Simulation summary

GGA-PBEsol gives trigonal InGa5As3Sb3 (space group P3m1, no. 156) a min. optical phonon freq. at Γ (imag. as negative) of 30.02 cm⁻¹.
r2SCAN-L predicts that CuAu2InSb2 (space group P-4m2) (on the lattice of AgAu2InSb2) has an average DOS within approximately ±0.2 eV of the Fermi level of 0.383 states/eV per atom.
GGA-PBEsol predicts that monoclinic TiS2 (space group P21/c, no. 14) (remark: without LO-TO splitting) has an ω_max(Γ) of 420 cm⁻¹.
optB88-vdW predicts that hexagonal LuTlSSe (space group P-6m2, no. 187) (remark: doubtful: the cell isn't fully relaxed) has an atomic volume of 26.7 Å³/atom.
GGA-PBEsol gives orthorhombic ordered K0.5Rb0.5MgAgTe2 (space group C222, no. 21) a static relative permittivity of 12.4.
r²SCAN gives monoclinic CaSb2 (space group P21/m, no. 11) an average DOS within approximately ±0.4 eV of the Fermi level of 0.267 states/eV per atom and a Γ-point frequency of the computational cell's topmost phonon branch of 191.6 cm⁻¹.
HSE12 predicts that orthorhombic LaYCo (space group Immm, no. 71) has an atomic volume of 26.2 Å³/atom.
WC predicts that TaPt2 (space group Cmcm) has a formation energy per atom of -0.76 eV per atom.
EAM (force field) predicts that tetragonal TaPt8 (space group I4/mmm, no. 139) (ε_[100] = -0.8%, uniaxial) has a min. optical phonon freq. at Γ (imag. as negative) of 75.83 cm⁻¹.
rVV10 predicts that monoclinic ordered MoSe0.5Te1.5 (space group Pm, no. 6) (ε_[100] = +3%, uniaxial) has a min. optical phonon freq. at Γ (imag. as negative) of 89.44 cm⁻¹.
MACE-MPA-0 (machine-learned potential) predicts that tetragonal BaGaAlSe4 (space group P4/nbm, no. 125) ((001) plane strained biaxially by -1.5%) has a min. optical phonon freq. at Γ (imag. as negative) of 36.21 cm⁻¹.
r2SCAN+D3(BJ) gives rhombohedral Si3H12GaN (space group R3m, no. 160) (remark: without LO-TO splitting) an ω_max(Γ) of 2287 cm⁻¹.